DFT results

| compound | space group | functional | incompressibility [GPa] |
|---|---|---|---|
| Cs2ScTiO3N | #11 | r2SCAN+rVV10 | 57 |
| CoAs2O6 | P-31m | r2SCAN+U | 169 |
| BiCuSc2Mo6O24 | #4 | r²SCAN | 22 |
| Y5SiSe4 | #87 | r²SCAN | 79 |
| AgCu2TaTe4 (silver copper tantalum telluride) | #111 | r²SCAN | 29 |
| AgNb2O6 (silver niobium oxide) | #23 | r²SCAN | 151 |
| TbCu2In | Fm-3m | r²SCAN | 96 |
| Ta4PtZn2 | P6/mmm | r²SCAN | 209 |